Computed values

formula	symmetry	system	functional	remark	result
the reaction CH3I* → CH3* + I* on Si-terminated hexagonal MoSi2(10-11)	-	-	r2SCAN+rVV10//rev-vdW-DF2	the same calculation in rev-vdW-DF2 missed its lab check	Ea from the adsorbed reactant 0.66 eV; transition-state level on the energy profile, with the gas-phase reactant as zero 0.14 eV
rhodium (Rh)	Fm-3m	aluminum on a lattice site (Al(Rh))	PBEsol on r2SCAN geometries	not checked against measurements	solution energy of Al relative to bulk Al -1.81 eV